First-principles data

Task: estimate the r²SCAN result for Ge2Y2Te5 [P-3m1].
Answer: m_e* 0.71 mₑ

Task: estimate the GGA-PBE result for Al4ZnCdO8 [F-43m].
Answer: m_e* 0.33 mₑ

Task: estimate the r²SCAN result for TiHfPb2O6 [I4mm] (pressure: 5 GPa) (remark: doubtful).
Answer: m_e* 0.91 mₑ

Task: estimate the GGA-PBE result for MgAgAs-type PtTiGe (-0.8% (001) biaxial strain) (remark: doubtful).
Answer: m_e* 0.53 mₑ

Task: estimate the GGA-PBEsol result for SrPbHf2O6 [P4/mmm] (remark: doubtful).
Answer: m_e* 0.46 mₑ

Q: What does AM05 give for ScTaO4 [I-4m2] (-1.5% uniaxial strain along [100])?
A: The m_e* is 0.47 mₑ.

Q: What does optB88-vdW give for AlGaIn2O6 [Cm] (shear strain of +2.25% between the [100] and [010] directions)?
A: The m_e* is 0.20 mₑ.

Q: What does GGA-PBEsol give for ordered Ge0.5Si0.5O2 [Cmmm]?
A: The m_e* is 0.34 mₑ.